Q: What does LC-ωPBE-D3(BJ)/SMD//B3LYP-D4 give for the aqueous cleavage of the P-O bond of PO(OH)2-OPO(OH)2 (a cluster model of phosphosilicate glass) by H3PO4 (3 further explicit waters, etchant at 1 mol/L, associative path) (remark: this method missed its lab check)?
A: The Gibbs energy change ΔG for forming the prereaction complex from the separated reactants at 25 °C is -30.6 kJ mol⁻¹, the activation free energy ΔG‡ from the isolated reactants to TS1 at 25 °C (H transfer with formation of the P-O bond) is 76.3 kJ mol⁻¹, the Gibbs free energy change for forming the intermediate adduct from the separated reactants at 25 °C is 65.3 kJ mol⁻¹, the free energy of the second transition state (P–O bond breaking and hydrogen transfer) with respect to the isolated reactants at 25 °C is 65.2 kJ mol⁻¹ and the Gibbs energy ΔG of the post-reactive complex relative to the reactants at infinite separation (25 °C) is -19.6 kJ mol⁻¹.

Q: What does LC-ωPBE-D3(BJ)/SMD//B3LYP-D4 give for the silicon nitride wet-etch step in which H2O cleaves the Si-N bond of the model cluster Si(OH)3-NHSiH3 in aqueous solution (microsolvated with 1 extra H2O, in neat H2O, associative (via adduct)) (remark: this method missed its lab check)?
A: The Gibbs energy change ΔG for forming the prereaction complex from the separated reactants at 25 °C is 15.3 kJ mol⁻¹, the relative Gibbs free energy of TS1 (Si-O bond forming and 2 H transfers, 25 °C, separated reactants set to zero) is 95.8 kJ mol⁻¹, the Gibbs free energy change for forming the intermediate adduct from the separated reactants at 25 °C is 27.4 kJ mol⁻¹ and the Gibbs energy ΔG of the post-reactive complex relative to the reactants at infinite separation (25 °C) is -13.6 kJ mol⁻¹.

Task: estimate the ωB97M-V/C-PCM//B3LYP-D4 result for the combined attack of HF and H3O⁺ in water that cleaves the Ti–N bond of the oxidized titanium nitride surface model TiF3-NHTi(OH)3 (3 extra explicit H2O, [preassociated etchant] = 1 M, via initial coordination of the entering group to the metal) (remark: this method missed its lab check; includes the metal's uptake of water; the metal may hold too few waters; forms with a further bridge, which can be much lower, were left out).
Answer: Gibbs energy change ΔG for forming the prereaction complex from the separated reactants at 25 °C -99.3 kJ mol⁻¹, first transition-state free energy referenced to the reactants at infinite separation (titanium–fluorine bond formation, 25 °C) -78.1 kJ mol⁻¹, Gibbs free energy at 25 °C of intermediate Int1 (after the metal binds a new ligand other than water, before bond cleavage) referenced to the infinitely separated reactants -85.6 kJ mol⁻¹, Gibbs free energy of the second intermediate (bond intact, new non-water ligand on the metal) relative to the separated reactants at 25 °C -140.6 kJ mol⁻¹, ΔG‡ for Ti-N cleavage with H transfer via TS3 measured from the separated reactants at 25 °C -105.9 kJ mol⁻¹ and Gibbs energy ΔG of the post-reactive complex relative to the reactants at infinite separation (25 °C) -231.7 kJ mol⁻¹

Task: estimate the PBE0-D3(BJ)/SMD//B3LYP-D4 result for In(OH)2(H2O)–PH2 + H3O⁺(aq) (In–P acid hydrolysis, InP cluster model) (microsolvated by 2 additional H2O, c(etchant) = 1 mol/L, bond hydrolysis) (remark: this method missed its lab check; includes the metal's uptake of water; the metal may hold too few waters).
Answer: Gibbs energy change ΔG for forming the prereaction complex from the separated reactants at 25 °C -41.5 kJ mol⁻¹, Gibbs energy of the first transition state relative to the separated reactants, 3 H transfers, 25 °C 30.6 kJ mol⁻¹, free energy ΔG of the uncleaved intermediate (no group other than water added to the metal) measured from the separate reactants at 25 °C -5.5 kJ mol⁻¹, relative free energy of TS2 at 25 °C (In-P cleavage, separated reactants taken as zero) 12.5 kJ mol⁻¹ and Gibbs energy ΔG of the post-reactive complex relative to the reactants at infinite separation (25 °C) -2.0 kJ mol⁻¹

Task: estimate the LC-ωPBE-D3(BJ)/SMD//B3LYP-D4 result for the Si–N scission of a water-solvated silicon nitride cluster (Si(NH2)2(OH)-NHSiH3) by H3PO4 in combination with the H3O⁺ cation (reactants plus 3 explicit H2O, preformed etchant complex conc. 1 M, associative mechanism) (remark: this method missed its lab check).
Answer: Gibbs energy change ΔG for forming the prereaction complex from the separated reactants at 25 °C -31.0 kJ mol⁻¹, first transition-state free energy referenced to the reactants at infinite separation (silicon–oxygen bond formation, 25 °C) -25.6 kJ mol⁻¹, Gibbs free energy of the second transition state (H transfer) relative to the separated reactants at 25 °C -49.9 kJ mol⁻¹, Gibbs free energy of the second intermediate (adduct) relative to the separated reactants at 25 °C -69.8 kJ mol⁻¹ and ΔG(TS3, H transfer) vs. separated reactants at 25 °C -56.3 kJ mol⁻¹

Task: estimate the ωB97M-V/SMD//B3LYP-D4 result for Si-Ge bond breaking by HF(aq) in SiGe modeled as a Si(GeH3)(OH)F-GeH3 cluster (with 3 extra explicit water molecules and 1 M etchant, via an associative route) (remark: this method missed its lab check).
Answer: Gibbs energy change ΔG for forming the prereaction complex from the separated reactants at 25 °C 18.9 kJ mol⁻¹, relative Gibbs free energy of TS1 (Si-F bond forming and 2 H transfers, 25 °C, separated reactants set to zero) 38.8 kJ mol⁻¹, ΔG of the first intermediate (adduct) vs. separated reactants at 25 °C 25.4 kJ mol⁻¹, relative free energy of TS2 at 25 °C (Si-Ge cleavage, separated reactants taken as zero) 57.1 kJ mol⁻¹, G(INT2) − G(separated reactants) at 25 °C (bond broken, new group on the center) 42.0 kJ mol⁻¹ and Gibbs energy ΔG of the post-reactive complex relative to the reactants at infinite separation (25 °C) -95.0 kJ mol⁻¹

Q: What does ωB97M-V/C-PCM//B3LYP-D4 give for the aqueous cleavage of the Si-N bond of Si(NH2)3-NH2 (a cluster model of silicon nitride) by OH⁻ (no further explicit waters, etchant at 1 mol/L, associative path) (remark: this method missed its lab check; with so few waters the separated reactants lie too high, so the etchant seems too reactive)?
A: The Gibbs energy change ΔG for forming the prereaction complex from the separated reactants at 25 °C is 8.7 kJ mol⁻¹, the first transition-state free energy referenced to the reactants at infinite separation (silicon–oxygen bond formation, 25 °C) is 37.6 kJ mol⁻¹, the Gibbs free energy change for forming the intermediate adduct from the separated reactants at 25 °C is -3.2 kJ mol⁻¹, the free energy of the second transition state (Si–N bond breaking and hydrogen transfer) with respect to the isolated reactants at 25 °C is 47.0 kJ mol⁻¹ and the Gibbs energy ΔG of the post-reactive complex relative to the reactants at infinite separation (25 °C) is -63.4 kJ mol⁻¹.

Q: What does r2SCAN-D4/SMD//B3LYP-D4 give for neutral aqueous hydrolysis of Zr(OH)3–OZr(OH)3 (a cluster mimicking ZrO2) at the Zr–O bond (neat H₂O, hydrolytic route, 4 added explicit H₂O) (remark: this method missed its lab check; includes the metal's uptake of water; the metal may hold too few waters; forms with a further bridge, which can be much lower, were left out)?
A: The Gibbs energy change ΔG for forming the prereaction complex from the separated reactants at 25 °C is -87.4 kJ mol⁻¹, the Gibbs energy of the activated complex for zirconium–oxygen bond rupture minus that of the isolated reactants at 25 °C is -42.0 kJ mol⁻¹ and the Gibbs energy ΔG of the post-reactive complex relative to the reactants at infinite separation (25 °C) is -66.9 kJ mol⁻¹.

Q: What does ωB97M-V/C-PCM//B3LYP-D4 give for the aqueous cleavage of the Si-N bond of Si(OH)3-NHSi(NH2)3 (a cluster model of silicon nitride) by HF (3 further explicit waters, etchant at 1 mol/L, associative path) (remark: this method missed its lab check)?
A: The Gibbs energy change ΔG for forming the prereaction complex from the separated reactants at 25 °C is -12.7 kJ mol⁻¹, the first transition-state free energy referenced to the reactants at infinite separation (silicon–fluorine bond formation, 25 °C) is 30.5 kJ mol⁻¹, the Gibbs free energy change for forming the intermediate adduct from the separated reactants at 25 °C is -10.4 kJ mol⁻¹, the relative free energy of TS2 at 25 °C (Si-N cleavage, separated reactants taken as zero) is -8.7 kJ mol⁻¹ and the Gibbs energy ΔG of the post-reactive complex relative to the reactants at infinite separation (25 °C) is -29.8 kJ mol⁻¹.

Q: What does r2SCAN-D4/SMD//B3LYP-D4 give for cleavage of Hf–O in Hf(OH)3–OY(OH)2(H2O) by H2O2 (aq., O–O intact), doped or mixed HfO2 cluster model (3 additional explicit water molecules, 1 M etchant, pathway in which the metal first binds the incoming group) (remark: this method missed its lab check; includes the metal's uptake of water; the metal may hold too few waters; forms with a further bridge, which can be much lower, were left out)?
A: The Gibbs energy change ΔG for forming the prereaction complex from the separated reactants at 25 °C is -106.0 kJ mol⁻¹, the activation free energy ΔG‡ from the isolated reactants to TS1 at 25 °C (H transfer with formation of the Hf-O bond) is -91.1 kJ mol⁻¹, the Gibbs free energy at 25 °C of intermediate Int1 (after the metal binds a new ligand other than water, before bond cleavage) referenced to the infinitely separated reactants is -126.6 kJ mol⁻¹, the TS2 free energy vs. free reactants (2 H transfers, 25 °C) is -124.7 kJ mol⁻¹, the Gibbs free energy of the second intermediate (bond intact, new non-water ligand on the metal) relative to the separated reactants at 25 °C is -139.7 kJ mol⁻¹ and the ΔG(separated reactants → Hf-O cleavage TS3) at 25 °C is -82.1 kJ mol⁻¹.

Q: What does ωB97M-V/C-PCM//B3LYP-D4 give for the reaction of SiH2(OH)–GeH3 (model compound for SiGe) with HF and the H3O⁺ ion that cleaves the Si–Ge linkage in water (reactants plus 3 explicit H2O, preformed etchant complex conc. 1 M, associative mechanism) (remark: this method missed its lab check)?
A: The Gibbs energy change ΔG for forming the prereaction complex from the separated reactants at 25 °C is 32.5 kJ mol⁻¹, the activation free energy ΔG‡ from the isolated reactants to TS1 at 25 °C (H transfer with formation of the Si-F bond) is 81.0 kJ mol⁻¹, the Gibbs free energy change for forming the intermediate adduct from the separated reactants at 25 °C is 82.5 kJ mol⁻¹, the Gibbs energy change from the separated reactants to transition state 2 (Si–Ge bond scission accompanied by 2 hydrogen transfers) at 25 °C is 103.8 kJ mol⁻¹ and the Gibbs energy ΔG of the post-reactive complex relative to the reactants at infinite separation (25 °C) is -87.6 kJ mol⁻¹.

Task: estimate the ωB97M-V/SMD//B3LYP-D4 result for Si–O bond cleavage in Si(OH)2F-OSi(OH)3 (a cluster model of SiO2) by H2F3⁻ in aqueous solution (with 3 extra explicit water molecules and 1 M etchant, via an associative route) (remark: this method missed its lab check).
Answer: Gibbs energy change ΔG for forming the prereaction complex from the separated reactants at 25 °C -3.5 kJ mol⁻¹

Task: estimate the ωB97M-V/SMD//B3LYP-D4 result for Sn–O bond cleavage in SnF3-OSn(OH)3 (a cluster model of SnO2) by OH⁻ in aqueous solution (microsolvated by 3 additional H2O, c(etchant) = 1 mol/L, bond hydrolysis) (remark: this method missed its lab check; includes the metal's uptake of water; the metal may hold too few waters; forms with a further bridge, which can be much lower, were left out).
Answer: Gibbs energy change ΔG for forming the prereaction complex from the separated reactants at 25 °C -248.8 kJ mol⁻¹, Gibbs energy of the activated complex for tin–oxygen bond rupture minus that of the isolated reactants at 25 °C -179.3 kJ mol⁻¹ and Gibbs energy ΔG of the post-reactive complex relative to the reactants at infinite separation (25 °C) -206.3 kJ mol⁻¹

Q: What does ωB97M-V/SMD//B3LYP-D4 give for cleavage of B-O in B(OH)F-OSi(OH)3 (cluster model for borosilicate glass) by HF alongside HCl, in water (reactants plus 3 explicit H2O, preformed etchant complex conc. 1 M, associative mechanism) (remark: this method missed its lab check)?
A: The Gibbs energy change ΔG for forming the prereaction complex from the separated reactants at 25 °C is 15.0 kJ mol⁻¹, the activation free energy ΔG‡ from the isolated reactants to TS1 at 25 °C (H transfer with formation of the B-F bond) is 28.7 kJ mol⁻¹, the ΔG of the first intermediate (adduct) vs. separated reactants at 25 °C is -2.0 kJ mol⁻¹, the Gibbs free energy of the second intermediate (adduct) relative to the separated reactants at 25 °C is -5.7 kJ mol⁻¹ and the Gibbs energy ΔG of the post-reactive complex relative to the reactants at infinite separation (25 °C) is -5.9 kJ mol⁻¹.

Q: What does LC-ωPBE-D3(BJ)/SMD//B3LYP-D4 give for Al-P bond breaking by HF(aq) in AlP modeled as an AlCl2(H2O)-PH2 cluster (3 additional explicit water molecules, 1 M etchant, pathway in which the metal first binds the incoming group) (remark: this method missed its lab check; includes the metal's uptake of water; the metal may hold too few waters)?
A: The Gibbs energy change ΔG for forming the prereaction complex from the separated reactants at 25 °C is 0.7 kJ mol⁻¹, the Gibbs energy of the first transition state relative to the separated reactants, 3 H transfers, 25 °C is 0.1 kJ mol⁻¹, the first-intermediate Gibbs energy relative to separated reactants, bond unbroken and no new group apart from water on the metal at 25 °C is -77.6 kJ mol⁻¹, the ΔG(TS2, Al–F formation + H transfer) vs. separated reactants at 25 °C is -19.9 kJ mol⁻¹, the Gibbs free energy of the second intermediate (bond intact, new non-water ligand on the metal) relative to the separated reactants at 25 °C is -97.5 kJ mol⁻¹ and the Gibbs energy ΔG of the post-reactive complex relative to the reactants at infinite separation (25 °C) is -114.0 kJ mol⁻¹.

Q: What does ωB97M-V/SMD//B3LYP-D4 give for the aqueous cleavage of the Si-O bond of Si(OH)2-O in the ring Si(OH)2O(SiH2O)3 (a cluster model of SiO2) by HF2⁻ with NH4⁺ (reactants plus 3 explicit H2O, preformed etchant complex conc. 1 M, associative mechanism) (remark: this method missed its lab check)?
A: The Gibbs energy change ΔG for forming the prereaction complex from the separated reactants at 25 °C is 18.0 kJ mol⁻¹, the activation free energy ΔG‡ from the isolated reactants to TS1 at 25 °C (H transfer with formation of the Si-F bond) is 42.4 kJ mol⁻¹, the ΔG of the first intermediate (adduct) vs. separated reactants at 25 °C is 27.1 kJ mol⁻¹, the Gibbs free energy of the second intermediate (adduct) relative to the separated reactants at 25 °C is 41.7 kJ mol⁻¹, the ΔG(separated reactants → Si-O cleavage TS3) at 25 °C is 43.3 kJ mol⁻¹ and the Gibbs energy ΔG of the post-reactive complex relative to the reactants at infinite separation (25 °C) is 14.5 kJ mol⁻¹.